Computed values

compound  method  remark  activation energy relative to the separately adsorbed reactants [eV]
surface reaction CCHCCH$_2$O(ads) + O(ads) → CCHCCHO(ads) + OH(ads) on Ru(10$\bar{1}$1)  r²SCAN+rVV10//rev-vdW-DF2  the same calculation in rev-vdW-DF2 missed its lab check  1.65
the reaction MoCp(CO)2(NO)* + O* → Mo(CO)2(NO)* + cyclo[CH(O)CHCHCHCH]* on Mo(321)  RPBE//rev-vdW-DF2  only an estimate, as no saddle converged  5.74
the reaction CH2CCHCH* + O* → CH2CCHC* + OH* on Rh(111)  RPBE//rev-vdW-DF2  -  1.37
the reaction CHCHCHCHCHO* + O* → CHCHCHCCHO* + OH* on Ir(111)  rev-vdW-DF2  this method missed its lab check  1.22